Computed values

According to r2SCAN with HSE06 band edges, crystalline Ni3Ti deposited on a-HfO2 (remark: a learned potential made the glass; doubtful) has a hole barrier of 3.888 eV.